Calculated properties

[DFT-r2SCAN] NiAs-type CrTe [P63/mmc]: magnetic moment = 2.00 μB/atom [experimental value: saturation moment per atom = 1.23 μB (NiAs type)]
[DFT-r2SCAN] Ho3Ru3InGa8 [Pm-3m]: modulus of elasticity in shear = 66 GPa, elastic modulus (E) = 169 GPa
[r2SCAN+rVV10] GeSi2Te5 [Pc]: formation energy = -0.05 eV/atom
[r2SCAN+rVV10] RhZrSbSe5 [P-1]: formation energy = -0.75 eV/atom
[r2SCAN+rVV10] MgTe2I6 [Fddd]: formation energy = -0.33 eV/atom
[r2SCAN+DMFT at 600 K with a fixed double counting, paramagnetic] CoNi5Si3 (cobalt nickel silicide) [Pnma]: DMFT-calculated electronic gap of the paramagnet = 0.0 eV, DMFT mass enhancement 1/Z = 1.29, coefficient of the T-linear electronic heat capacity per formula unit in DMFT = 7.3 mJ/(mol K²), maximum instantaneous local moment along a single axis (DMFT) = 1.35 μB, DMFT long-time local moment along one axis in the paramagnetic state, maximum over sites = 0.15 μB
[r2SCAN+U] Mn3Fe8O16 (manganese iron oxide) [P2]: modulus of elasticity in shear = 63 GPa, elastic modulus (E) = 169 GPa
[r2SCAN+rVV10] HgReO3 (mercury rhenium oxide) [P-1]: density = 9.11 g cm⁻³, signed distance to the hull of all other phases (positive above) = 43 meV/atom, energy of cohesion = 4.83 eV/atom, DOS(EF) = 0.18 per eV per atom
[DD-RSH-CAM with spin-orbit coupling] InVO4 (indium vanadium oxide) [Pbcn]: theoretical bandgap = 3.96 eV
[DFT-r2SCAN] ordered In0.5Ga2.5N2 [Cmc2_1]: density = 6.34 g cm⁻³, signed distance to the hull of all other phases (positive above) = 143 meV/atom, energy of cohesion = 3.95 eV/atom, DOS(EF) = 0.15 per eV per atom
[DFT-PBEsol] Y-Zr-Co compound Y2ZrCo2 [P4/mbm]: formation energy = -0.16 eV/atom
[r2SCAN+rVV10] GaGeCO6 [P21/c]: cell volume per atom = 13.1 Å3/atom
[DFT-r2SCAN] YMgCu4 [Cmmm], (110) surface: surface energy γ = 1.25 J/m2
[r2SCAN+rVV10] ZnPtS2 (zinc platinum sulfide) [P2/m]: density = 6.92 g cm⁻³, signed distance to the hull of all other phases (positive above) = 61 meV/atom, energy of cohesion = 4.17 eV/atom
[r2SCAN+U] FeAlRh2O6 [Pmma]: cell volume per atom = 10.2 Å3/atom
[DFT-r2SCAN] Sc3NbN4 [P-3m1]: theoretical bandgap = 0.00 eV
[r2SCAN+U] HfMoO4 (hafnium molybdenum oxide) [P2_1/c] (remark: the magnetic order is undecided): maximum local moment m_max = 1.28 μB, saturation magnetization = 0.33 T, magnitude of the spin polarization at the Fermi level = 100 %, magnetic energy difference ΔE = E_other − EFM (lowest-energy other order) = 0.0 meV per magnetic atom
[r2SCAN+U] CdCoMn2Ti2O8 [Imm2]: density = 5.06 g cm⁻³, signed distance to the hull of all other phases (positive above) = 55 meV/atom
[DFT-HSE06] Rb2SCl4 [I4/mmm]: theoretical bandgap = 3.49 eV
[DFT-r2SCAN] Ta2Ni8Cu2Zn5Al3 [P4/mmm] (remark: the magnetic order is undecided): maximum local moment m_max = 0.10 μB, saturation magnetization = 0.02 T, magnitude of the spin polarization at the Fermi level = 0.00 %, magnetic energy difference ΔE = E_other − EFM (lowest-energy other order) = 1 meV per magnetic atom
[RPBE] Sc2Rh5AlB2 (scandium rhodium aluminum boride) [P4/mbm], compare: elements: bandgap computed using the RPBE functional = 0.00 eV
[DFT-r2SCAN] LaMnNiSi2 (lanthanum manganese nickel silicide) [P4/nmm]: magnetic moment = 0.00 μB/atom
[DFT-PBEsol] Zr-Ti-V-Mn compound ZrTiVMn3 [P6_3mc]: theoretical bandgap = 0.00 eV
[DFT-r2SCAN] Mo3N2H [P63/mmc]: cell volume per atom = 9.5 Å3/atom